{"compound": "orthorhombic ordered TiCl₁.₅Br₁.₅", "space_group": "Amm2, #38", "system": "under biaxial strain of +3% in the (010) plane", "method": "rev-vdW-DF2", "E_strained − E_unstrained [meV atom⁻¹]": 6.017, "average in-plane stress (σ_xx + σ_yy)/2 (tensile > 0) [GPa]": 1.449}